Simulation summary

Crystal, Symmetry, System, Method, Remark, Result
reaction Ti(CH3CH(CH3)O)3* → Ti(CH3CH(CH3)O)2* + CH3CH(CH3)O* on Al-terminated γ-TiAl(110), -, -, optB88-vdW//rev-vdW-DF2, this method puts whole depositions too far uphill, reaction energy for separately adsorbed reactants and products 0.50 eV
clean (110) surface of tungsten, -, "reaction Ru(cymene)(chd) → RuC16H20* + H* + H* (in which further bonds part too; Ru(cymene)(chd) = (1,3-cyclohexadiene)(p-cymene)ruthenium), simulation cell cross-section 1.13 nm²", rev-vdW-DF2//r²SCAN+rVV10, not checked against measurements; other bonds change too, "ΔE_rxn (separated reactants → adsorbed products, surface annealed) -6.39 eV"
Al(CH3)2I(a) → Al(CH3)I(a) + CH3(a) on the molybdenum (111) surface, -, -, RPBE//rev-vdW-DF2, this method puts whole depositions too far uphill, reaction energy for separately adsorbed reactants and products 0.07 eV
bare (010) face of beta-Ga2O3, -, "surface Ga atom (bonded to 3 O, and to O of the adsorbate; 0.1 Å below the adsorbate-free surface's top heavy atom; Ga-O 1.76 to 1.87 Å, Ga-adsorbate O 1.92 Å) beside reacted acetic acid (split into C2H3O2 (on Ga) and H (on O)), surface coverage 0.73 nm⁻²", HSE06 ΔSCF on r²SCAN+rVV10 geometries, "its lab check passed, but had no case like this; the surface is metastable, as it has a lower form; its calibration, in a metal, may not carry over; other products may be lower", Ga 2p3/2 XPS binding energy referred to the vacuum level of the surface before adsorption and calibrated to a single measured peak 1123.09 eV
amorphous gallium zinc oxide with an atomic Ga:Zn ratio of 2:1, -, "O atom (neighbours Ga at 1.86 Å (which has 4 O), Ga at 1.91 Å (5 O), Ga at 1.98 Å (4 O); 2.23 Å from the defect) at an O vacancy holding one H (charge +1; as H on metal; the missing O was bonded to 3 Ga; nearest metals Ga at 1.8 Å, Ga at 2.0 Å, Ga at 2.3 Å, Zn at 3.2 Å and Ga at 3.3 Å)", HSE06 ΔSCF on r²SCAN geometries, "not checked against measurements; a learned potential made the glass; without the cell's charged background, about 0.2 eV higher per unit of positive charge", XPS chemical shift ΔEb of the O 1s level relative to its mean in the defect-free film 0.64 eV
TiN(111) with a complete O monolayer at the would-be N positions and 1/3 ML of H bound to O, -, "C atom (bonded to 3 H and Al; one of 2 alike) of intact adsorbed AlMe2Cl, surface coverage 1.08 nm⁻²", r²SCAN ΔSCF on r²SCAN+rVV10 geometries, not checked against measurements; an idealized termination; the hole is probably overscreened in this small cell, "shift in C 1s binding energy from that of C bonded to 3 H and Al in gas-phase dimethylaluminum chloride (DMAC), after adding the surface's pre-adsorption work function -2.67 eV; final-state (screening) part of the C 1s shift (relative to C bonded to 3 H and Al in gaseous AlMe2Cl, after adding the adsorbate-free surface's work function) -1.44 eV"
perovskite Ti3AlC, -, r²SCAN geometry, LAK + Boltzmann transport with a constant mean free path, the same calculation in r2SCAN missed its lab check; the lattice has imaginary phonons at 295 K in one or more functionals, single-band carrier concentration at 295 K from the absolute value of the mean RH 2.72 ×10²² cm⁻³; μH(295 K) per nm of mean free path 1.39 cm2/V·s
gaseous SiCl(CH3)3, -, 10 Pa in 100 Pa of N2, unimolecular rate theory on ωB97M(2)//PBE0-D3(BJ), the same calculation in ωB97M-V missed its lab check on main-group rates; faster routes may be missing, "common logarithm of the total one-step unimolecular decomposition rate constant, in s⁻¹, at 100 °C -30.2; common logarithm of the total one-step unimolecular decomposition rate constant, in s⁻¹, at 200 °C -20.9; common logarithm of the total one-step unimolecular decomposition rate constant, in s⁻¹, at 300 °C -14.8; common logarithm of the total one-step unimolecular decomposition rate constant, in s⁻¹, at 400 °C -10.6; thermal decomposition temperature, defined by k = 0.01 s⁻¹ for total one-step unimolecular decomposition 710 °C"
a-SiO2 slab with 4.1 surface OH per nm², -, "MoO2Cl2 adsorbed on a full inhibitor layer of butyl(dimethylamino)dimethylsilane (bound by SiMe2(nBu)(NMe2) + H* → SiC6H15* + C2H7N; 2.1 per nm²), less one molecule per cell,, simulation cell cross-section 1.45 nm²", optB88-vdW//r²SCAN+rVV10, not checked against measurements; one patch of a glass that a learned potential made; the slab has a lower form, "adsorption energy of the intact molecule, negative when bound -0.74 eV"
the gas-phase dissociative electron attachment e⁻ + S(OH) → S + OH⁻, -, -, B2GP-PLYP-D3(BJ)//ωB97X-D3(BJ), not checked against measurements, thermodynamic threshold (T = 0 K) 1.45 eV
an adlayer of dmpd on Ru(0001), -, "1.02 nm² cell, dmpd: 2,4-dimethylpentadienyl", r²SCAN+rVV10//rev-vdW-DF2, not checked against measurements, "E_f per adsorbate at 1.0 nm⁻² (average, referenced to CH4(g) and H2(g)) 4.30 eV; E_f per adsorbate at 2.0 nm⁻² (average, referenced to CH4(g) and H2(g)) 4.79 eV; E_f per adsorbate at 2.9 nm⁻² (average, referenced to CH4(g) and H2(g)) 5.62 eV; E_f per adsorbate at 3.9 nm⁻² (average, referenced to CH4(g) and H2(g)) 6.25 eV"
monoclinic HfO2, "P2_1/c, no. 14", "cobalt at an interstitial site (Co(i)), most stable configuration of each charge state", HSE, not checked against measurements, "(2+/+) double donor level above the valence band 3.05 eV; shift per unit pressure of the (+2/+1) defect level measured from the valence band edge, ET − EV 2 meV/GPa; rate of change with pressure of EC − ET for the (+2/+1) level -2 meV/GPa"
SiF4/Ir(211), -, -, detailed balance with unit sticking on r²SCAN+rVV10//rev-vdW-DF2, the same calculation in rev-vdW-DF2 missed its lab check on binding energies, log10(kd/s⁻¹) for desorption at 200 °C 11.3; log10(kd/s⁻¹) for desorption at 300 °C 11.8; log10(kd/s⁻¹) for desorption at 400 °C 12.1
amorphous InGaZnO4, -, "O atom (bonded to 1 Ga and 2 Zn; 2.81 Å from the defect) at an O vacancy holding one H (charge +1; as H on metal; the missing O was bonded to 1 In, 1 Ga and 2 Zn; nearest metals Ga at 1.9 Å, Zn at 2.3 Å, Zn at 2.4 Å, In at 2.5 Å and Zn at 3.2 Å)", r²SCAN, "not checked against measurements; a learned potential made the glass; without the cell's charged background, about 0.2 eV higher per unit of positive charge; with the core hole its sign may differ", "ΔEB(O 1s, initial state) with respect to the pristine-film O average -0.59 eV; initial-state contribution to the O 1s binding energy shift, referenced to the same atom with no defect present 0.14 eV"
cubic CoSi2, "Fm-3m, no. 225", "suspended (111)-oriented film, 3.07 nm in thickness,, slab of 30 atomic layers cleaved to leave Si 0.77 Å above the underlying Co plane on each face, upper face carrying an ordered array of 8.2 O adatoms per nm²", r²SCAN, -, density of states at the Fermi energy per conductor atom 0.376 states/(eV atom)
free-standing fluorite-type CeO2 (Fm-3m) nanosheet with (100) faces and 6 cation layers, -, H2O coverage of 4 per 29 Å² on each side, r²SCAN+rVV10, not checked against measurements, "average Bader charge on the cations of cation plane 1, counting inwards from the surface (mean of the two sides) 2.43 e; average Bader charge on the cations of cation plane 2, counting inwards from the surface (mean of the two sides) 2.38 e; average Bader charge on the cations of cation plane 3, counting inwards from the surface (mean of the two sides) 2.38 e"
dissociative attachment process e + ICN → I⁻ + CN in the gas phase, -, parent molecule: cyanogen iodide, CCSD(T)//ωB97X-D3(BJ), not checked against measurements, thermodynamic threshold (T = 0 K) 0.31 eV
FSG dielectric (SiOF) with [F] = 7 at.% (Si36F8O68), -, "reaction Si-F + H2 → Si-H + HF of one molecule with one Si-F bond, at one 1.59 Å bond selected for a low transition-state energy, attacked Si coordinated by F (1.59 Å) and three O (1.60, 1.60 and 1.62 Å), leaving F by 1 Si", transition-state theory on r²SCAN+rVV10, not checked against measurements; the glass is a bond-switching model; may be several orders of magnitude too high; no tunnelling or back reaction, "log10 rate coefficient (s⁻¹, molecule already at the bond, 25 °C) -34.7; decadic logarithm of the rate in s⁻¹, normalised per bond, with the dissolved molecules in equilibrium with 1 bar of gas at 25 °C -36.0"
amorphous Ga-Zn oxide (Ga:Zn = 1:2), -, "O atom (bonded to 1 Ga and 3 Zn; 2.76 Å from the defect) at interstitial H (charge -1; as a hydroxyl; nearest metals Ga at 2.3 Å, Zn at 2.4 Å, Ga at 2.7 Å, Ga at 2.8 Å and Zn at 2.9 Å)", HSE06 on r²SCAN geometries, "such values missed their lab check; a learned potential made the glass; metals trap two of the electrons, and in HSE06 such forms are almost never as stable as charge +1", ¹⁷O quadrupolar coupling constant C_Q 2.07 MHz
H/Si(110) (H-capped everywhere but the reacting site), -, "band of the Si-H stretch of SiH2 bonded to Ge and Si (2 modes per cell) at the reacting site after the step Si2H6(g) → Si2H5* + H* (at two bonded surface atoms (bare Ge and bare Ge)), supercell cross-section 1.3 nm²", rev-vdW-DF2, the product may have lower forms, intensity-weighted centroid of the harmonic frequencies 2100 1/cm
sphalerite-type AlN with Cr occupying 4.17% of the cation sublattice, -, "fully relaxed, single Al46Cr2N48 SQS", GGA-PBEsol, the same calculation in HSE06 missed its lab check, theoretical band gap (counting any defect levels) 0.0 eV
the second transition state in the aqueous cleavage of the Si-O bond of Si(OSiH3)F2-OSiH3 (a cluster model of SiO2) by water (helped by HF), -, "3 further explicit waters, etchant at 1 mol/L, associative path; at this point: 2 H transfers", B3LYP-D4/C-PCM, -, r(Si–O_leaving) 1.653 angstrom; imag. freq. (abs. value) 104 1/cm
the gas-phase ion-pair formation e⁻ + TeHCl → TeCl⁺ + H⁻ + e⁻, -, -, CCSD(T)//ωB97X-D3(BJ), not checked against measurements, thermodynamic threshold (T = 0 K) 10.70 eV
monoclinic HfZrO4, "Pc, no. 7", "vacancy on the zirconium sublattice (V(Zr)), polar orthorhombic phase, Hf and Zr in alternate (001) planes, charge -3, spin 1/2, about C1 symmetry, nucleus: O with 1 Hf at 2.12 Å, 1 Zr at 2.13 Å and 1 O at 2.20 Å, with the most spin", HSE, this charge is never the stable one, ¹⁷O A-tensor eigenvalue of smallest magnitude 76.8 MHz; oxygen-17 hyperfine interaction tensor eigenvalue with the middle absolute value 78.4 MHz; ¹⁷O A-tensor eigenvalue of largest magnitude -292 MHz; A_iso^core(¹⁷O) 106 MHz